## N₂O* dissociation to N₂* + O* on CH₂CHCH₂/Ru(0001) with 2.9 CH₂CHCH₂ species/nm², 1.02 nm² cell
rev-vdW-DF2 results
remark: this method missed its lab check on clean surfaces' barriers; the clean surface's value is doubtful
ΔETS relative to the clean surface (gas-phase reference for both): -0.20 eV

## reaction MoHCp(CO)3* → MoH(CO)3* + (Cp)* on Mo(110) precovered with 11.4 O per nm², 1.75 nm² cell
r2SCAN+rVV10//rev-vdW-DF2 results
remark: the same calculation in rev-vdW-DF2 missed its lab check on clean surfaces' barriers; the layer has a lower arrangement that the search missed; the barrier may be far too high, as the path may not begin at the reactant's lowest pose; the layer rearranges into a higher form than its reference, and a lower one may exist; DFT didn't follow the whole path; the clean surface's value is doubtful
ΔETS relative to the clean surface (gas-phase reference for both): 4.42 eV